Calculated properties

[HSE06] Na3RhH4 in Cmcm, no. 63: calculated lowest direct bandgap = 1.55 eV, calculated fundamental gap including spin–orbit effects = 1.47 eV
[r2SCAN] RhSiTe in P21/c: average electron effective mass = 0.50 m₀
[r2SCAN] Li2AgBrCl2 in Cmc21, no. 36: m_h* (∥ c) = 0.82 m₀
[r2SCAN] Hf3NiIr2ZnAl2 in Amm2, no. 38: free-carrier plasma energy without interband screening = 3.38 eV, minimum Drude plasma frequency over polarization directions = 2.04 eV, energy of the lowest plasmon mode = 17.91 eV, solar-weighted absorptance of an optically thick sample = 44 %, fraction of daylight transmitted by a 10-nm-thick film = 23 %, hyperbolic window width = 0.00 eV
[r2SCAN] CaMg14Si in Amm2, no. 38: D(E_F) = 0.42 per eV per atom
[r2SCAN] Y2PdAl6Si4 in R-3m, no. 166: interband imaginary permittivity ε″ at 0.5 eV = 16, interband imaginary permittivity ε″ at 0.75 eV = 19, interband imaginary permittivity ε″ at 1 eV = 24, interband imaginary permittivity ε″ at 1.25 eV = 17, interband imaginary permittivity ε″ at 1.5 eV = 16, interband imaginary permittivity ε″ at 2 eV = 23
[r²SCAN+rVV10] Sr8SbP4 in C2/m, no. 12: EFG tensor eigenvalue V_zz for Sb = -18.6 ×10²¹ V/m², asymmetry parameter of the electric field gradient at Sb = 0.21, magnitude of C_Q(Sb) = 244 MHz, highest zero-field quadrupole resonance frequency of the Sb nuclei = 72.6 MHz
[r2SCAN] CmSi3N5 in P212121, no. 19: calculated lowest direct bandgap = 3.36 eV
[r²SCAN+U] Sr10CuFe4O20 in I4/m: spin polarization of the current = 100 %
[r²SCAN+rVV10] Rb2PbO2 in P-1, no. 2: energy offset between the first and second valence bands = 0.09 eV
[r2SCAN] V6NiPd in Pm-3, no. 200: maximum spin moment within an atomic sphere = 0.69 Bohr magnetons
[r²SCAN+rVV10] KCaInSe3 in Cmcm, no. 63: average QTAIM charge of K = 0.83 e, average QTAIM charge of Ca = 1.50 e, average QTAIM charge of In = 1.01 e, average QTAIM charge of Se = -1.11 e
[r²SCAN+rVV10] Ba6Sn2NF in Fm-3m, no. 225: rigidity modulus = 25.9 GPa, Young's modulus = 62.9 GPa, Poisson's ratio ν = 0.21, crystallographic density D_x = 5.48 g/cm³, hydrostatic bulk modulus = 36.7 GPa, universal anisotropy index A^U = 0.02
[HSE06] In4SbS8 in Cm, no. 8: maximum absolute local magnetic moment on S (atomic-sphere integration) = 0.22 Bohr magnetons, maximum absolute local magnetic moment on Sb (atomic-sphere integration) = 0.12 Bohr magnetons
[r²SCAN+rVV10] ZrTe2 in P63mc: average QTAIM charge of Zr = 1.77 e, average QTAIM charge of Te = -0.88 e
[r2SCAN] Ba3Ga3Si2 in Cmcm, no. 63: ΔE_f = -0.52 eV/atom
[r2SCAN] LaMg8Cu4 in I4/mmm, no. 139: reflectivity at 450 nm = 60 %, reflectivity at 550 nm = 72 %, reflectivity at 633 nm = 70 %, reflectivity at 650 nm = 70 %
[r²SCAN+U+rVV10] Cr(SO4)2 in C2/m, no. 12: average QTAIM charge of Cr = 2.06 e, average QTAIM charge of S = 4.02 e, average QTAIM charge of O = -1.26 e
[r²SCAN+rVV10] Er(NO3)3 in P21/c: electron effective mass parallel to the layers = 2.9 m₀, electron effective mass for density of states calculations = 3.7 m₀, effective density of states at the conduction band edge at 300 K = 1.8e+20 cm^-3, energy separation between the two lowest conduction bands = 0.06 eV, m_h* = 11 m₀, in-plane hole mass = 8.6 m₀
[r2SCAN] Ba2Ga2Al3 in C2/m, no. 12: interband imaginary permittivity ε″ at 3 eV = 14, interband imaginary permittivity ε″ at 5 eV = 4.8
[r2SCAN] CaMgCo2Ge2 in P-3m1, no. 164: EFG tensor eigenvalue V_zz for Ge = 2.82 ×10²¹ V/m², asymmetry parameter of the electric field gradient at Ge = 0.28, magnitude of C_Q(Ge) = 13.3 MHz, highest zero-field quadrupole resonance frequency of the Ge nuclei = 2.21 MHz
[r²SCAN+rVV10] K2LaP2S7 in P21/c, no. 14: ∂E_g/∂p = -49.1 meV/GPa, calculated change in band gap per unit volumetric strain = 1.08 eV, calculated dE_g^dir/d ln V = 1.09 eV, hydrostatic bulk modulus = 22.0 GPa
[r2SCAN] YRh3Si7 in R-3c: cell volume per atom = 15.0 Å3/atom
[r²SCAN+rVV10] La2YCBi in P4/mmm, no. 123: reflectivity at 450 nm = 35 %, reflectivity at 550 nm = 26 %, reflectivity at 633 nm = 31 %, reflectivity at 650 nm = 32 %
[r2SCAN] Ba3Sr2 in R-3m: ΔE_f = 0.00 eV/atom
[r²SCAN+rVV10 shifted to the HSE06 gap] AgAsSe2 in P3m1, no. 156: calculated onset energy in excess of the band gap E_g = 0.02 eV, energy at which direct absorption first reaches 10 per micrometre = 1.10 eV, coefficient of direct absorption for 589 nm light = 41 per μm, ideal solar cell efficiency for a 0.5 μm thick absorber with direct absorption only = 19.9 %
[r2SCAN] TbAgPb in P63mc, no. 186: interband imaginary permittivity ε″ at 0.5 eV = 4.0, interband imaginary permittivity ε″ at 0.75 eV = 12, interband imaginary permittivity ε″ at 1 eV = 24, interband imaginary permittivity ε″ at 1.25 eV = 17, interband imaginary permittivity ε″ at 1.5 eV = 18, interband imaginary permittivity ε″ at 2 eV = 30
[r2SCAN] AuSn2P in R-3m: free-carrier plasma energy without interband screening = 7.30 eV, minimum Drude plasma frequency over polarization directions = 7.23 eV, energy of the lowest plasmon mode = 15.63 eV, plasmonic quality factor −ε_1/ε_2 at 633 nm = 0.79, solar-weighted absorptance of an optically thick sample = 23 %, fraction of daylight transmitted by a 10-nm-thick film = 15 %
[r2SCAN] Ti2Pd2Zn in P4/mbm, no. 127: nearest-neighbour Ti–Pd distance = 2.54 Å, nearest-neighbour Pd–Zn distance = 2.82 Å
[r2SCAN] V in Fd-3m, no. 227: reflectivity at 450 nm = 52 %, reflectivity at 550 nm = 69 %, reflectivity at 633 nm = 69 %, reflectivity at 650 nm = 68 %
[r2SCAN] LaCoSi3 in Cmmm, no. 65: Bader volume averaged over La sites = 20.2 Å3, Bader volume averaged over Co sites = 14.8 Å3, Bader volume averaged over Si sites = 18.2 Å3
[r²SCAN + SOC] Sr6N3HI2 in P-3m1: energy separation of the spin-split valence bands = 0.00 meV, valence-band spin-splitting constant = 0.00 eV Å, energy separation of the spin-split conduction bands = 0.00 meV, coefficient α of the linear-in-k spin splitting in the conduction band = 0.00 eV Å